Simulation summary

PBEsol on r²SCAN geometries run on amorphous Al2O3 film between (111)-oriented platinum electrodes, model's only Pt atom bonded to nine Pt and two Al in the electrode in a stack (remark: atoms' shifts narrowly missed their lab check; one small model of the interface) finished: Pt 4f XPS chemical shift in the initial-state picture, measured from the mean line position inside the electrode = -0.28 eV